formula & system & method & remark & ²H quadrupole coupling constant C_Q [MHz] & EFG tensor asymmetry \\
\hline
amorphous oxide of In and Zn in the atomic ratio 1:2 & H atom (neighbours Zn at 1.81 Å (which has 4 O), In at 1.90 Å (4 O); nearest O at 2.54 and 2.59 Å) at an O vacancy with one H 4.2 Å away (charge -1; as H on metal; the missing O was bonded to 2 In and 2 Zn; the metals nearest to the vacant site are In at 1.6 Å, Zn at 2.0 Å, Zn at 2.5 Å, In at 3.1 Å and Zn at 3.3 Å) & HSE06 on r²SCAN geometries & such values missed their lab check, which had only other elements; a learned potential made the glass; it may ionize in a larger cell; metals trap two of the electrons, and in HSE06 such forms are almost never as stable as charge +1; the sign means little, as η is near 1 & 0.031 & 0.90 \\